Within r²SCAN on r²SCAN+rVV10 geometries, a C atom (in C4H10O2Si; bonded to 3 H and C; one of 2 alike) of the adsorbed product of the step O-H* + O-Si(OEt)3* → (O)2Si(OEt)2* + EtOH (earlier: Si(OEt)4 binds at O-H and loses OEt as EtOH) on hydroxylated α-Al2O3(0001), with 15.3 bridging OH per nm² (coverage 0.73 per nm²) (remark: the product may have lower forms) is found to have a ground-state QTAIM charge of C of -0.03 e, a Bader charge on C in the core-hole state, including the charge of the hole of -1.12 e, a screening electrons gained by the adsorbate with the core hole (Bader count, which overstates charge transfer) of 0.09 and an initial-state ΔBE(C 1s) range across like atoms (max − min) of 0.18 eV.